PBEsol run on MnTiF₆ (space group R3̄) (remark: doubtful) finished: electron effective mass = 3.13 electron masses
LDA run on GeSc₂Te₄ (space group I4̄m2) (remark: doubtful: it includes the strain energy of another functional's geometry) finished: formation energy = -0.8 eV per atom
PBEsol run on ordered TiIrSi₀.₅Ge₀.₅ (space group P2₁/m), at 8 GPa finished: volume = 14 Å³ per atom
r2SCAN+D3(BJ) run on C₁₄H₁₂O₈S₄ (space group P1̄), +3.6% uniaxial strain along [100], other dimensions held finished: energy relative to the unstrained cell = 1.250 meV/atom, uniaxial stress, positive in tension = 0.937 GPa
r2SCAN+D3(BJ) run on C₂₆H₁₂Se₈ (space group P1̄) (remark: without LO-TO splitting) finished: highest zone-center phonon = 3229 cm⁻¹
r²SCAN run on CuGe₂As₃ (space group Cc), at 0.5 GPa finished: volume = 22 Å³ per atom
PET-OMAD-S (machine-learned potential) run on Ti₃MoAl₂ (space group P3̄m1) (remark: without LO-TO splitting) finished: highest zone-center phonon = 367 cm⁻¹
MS1 run on Hf₄BP₃ (space group Pm3̄m) finished: density of states within about 0.2 eV of the Fermi level = 0.338 states/eV per atom
HSE06 run on ordered MgAs₀.₅P₃.₅ (space group P1), -3% uniaxial strain along [001], other dimensions held finished: mean distance to the nearest neighbour = 2.258 Å, shortest distance from Mg to its first shell of neighbours = 2.565 Å, longest distance from Mg to its first shell of neighbours = 2.904 Å
MACE-MPA-0 (machine-learned potential) run on Cr₂Ir₃Zn (space group P4/mmm) finished: volume = 14 Å³ per atom
PBEsol run on Li₂PbF₆ (space group R3) finished: volume = 13 Å³ per atom
PBEsol run on CuPS₃ (space group P4₂/mnm) finished: volume = 20 Å³ per atom
HSE06 run on Ba₂ScRuO₆ (space group Fm3̄m) (remark: not the ground state) finished: calculated band gap = 1.9 eV
MACE-MPA-0 (machine-learned potential) run on CrNb₄ (space group C2/m) finished: bulk modulus = 187 GPa
r²SCAN run on V3Ni (space group Pm-3n), -2% uniaxial strain along [111] finished: volume = 12 Å³ per atom
r²SCAN run on HfNb₂AlC₂ (space group P6₃/mmc) finished: calculated band gap = 0.0 eV